Simulation summary

reactant complex of the gas-phase ligand exchange AlF3 + Si(CH3)3(N(CH3)2) → Al(N(CH3)2)F2 + SiF(CH3)3, spin singlet; ωB97X-D3(BJ); Si-F internuclear distance for the bond formed in going from reactants to products: 3.27 Å; Si–F Mayer BO (bond made in the reaction): 0.02
first-order saddle point on the gas-phase ligand-exchange pathway from PtF6 + SiCl4 to PtClF5 + SiCl3F, on the triplet potential energy surface, elementary step 2 of 2; ωB97X-D3(BJ); Si-F internuclear distance for the bond formed in going from reactants to products: 1.61 Å; Si–F Mayer BO (bond made in the reaction): 0.99
product complex for the gas-phase silylation reaction HfF4 + Si2Cl6 → Hf(SiCl3)F3 + SiCl3F, spin singlet; ωB97X-D3(BJ); Si-F internuclear distance for the bond formed in going from reactants to products: 1.62 Å; Si–F Mayer BO (bond made in the reaction): 0.94
gas-phase proton-transfer reaction SiH2FN(CH3)2 + HF → SiHF2N(CH3)2 + H2; ωB97X-D3(BJ); d(Si–F) of the new bond in the first product: 1.60 Å; Si-F Mayer BO (bond formed, product 1): 1.12; Hirshfeld charge q(Si) in the first product: 0.52 e; r(H-H) for the newly formed bond in product 2: 0.76 Å; H–H Mayer bond order (newly formed bond, second product): 1.00
the gas-phase protolysis SiF2(NH2)2 + NH3 → SiF(NH2)3 + HF; ωB97X-D3(BJ); Si–F bond distance (reacting bond, first reactant): 1.60 Å; first-reactant Mayer bond order for the Si–F bond that undergoes reaction: 1.11; Hirshfeld charge q_Si in reactant 1: 0.55 e; internuclear distance of the reacting H–N bond in the second reactant: 1.01 Å; Mayer bond order in reactant 2 of the H–N bond involved in the reaction: 1.00
first-order saddle point on the gas-phase ligand-exchange pathway from WHF5 + SiH4 to WH2F4 + SiH3F, singlet-state reaction; ωB97X-D3(BJ); interatomic distance R(Si-F) of the incipient bond: 1.88 Å; Si–F Mayer bond order (forming bond): 0.52
second intermediate in the aqueous cleavage of the Si-F bond of Si(OH)3-F by water, 6 further explicit waters, in pure water, associative path; at this point: adduct; B3LYP-D4/C-PCM; interatomic distance r(Si-F) for the bond to the departing group: 1.797 Å
an intermediate of the gas-phase ligand exchange PtH3F3 + SiH4 → PtH4F2 + SiH3F, triplet, whose only reacting bonds are the old Pt-F and the new Si-F; ωB97X-D3(BJ); Si-F internuclear distance for the bond formed in going from reactants to products: 1.65 Å; Si–F Mayer BO (bond made in the reaction): 0.87